First-principles data

r2SCAN+rVV10 predicts that CaSb2 (space group P21/m) has an enthalpy of formation of -0.73 eV/atom. r2SCAN predicts that La3NbSi6O18 (space group P1) has an enthalpy of formation of -3.16 eV/atom.